First-principles data

Nb2Ni (space group I4/mcm) (+2.4% biaxial strain in the (100) plane, other dimensions held) was studied in LAK, where its DOS near E_F (about ±0.2 eV) equals 1.057 states/eV per atom.